r2SCAN run on W2Mn3Si (P63/mmc) finished: G = 158 GPa, modulus of elasticity in tension = 391 GPa
r2SCAN run on TbCuSi2 (Cmcm) finished: enthalpy of formation = -0.65 eV per atom
r2SCAN run on Ni7PdSi8 (P-1, #2) finished: total magnetic moment per atom = 0.00 μ_B/atom
r²SCAN+U run on CaCu2O8V2 (P2_1/c, #14) (remark: the magnetic order is undecided) finished: max. atomic moment = 0.71 μB, μ_0M_s = 0.00 T, magnetic energy difference ΔE = E_other − EFM (lowest-energy other order) = -1.3 meV per magnetic atom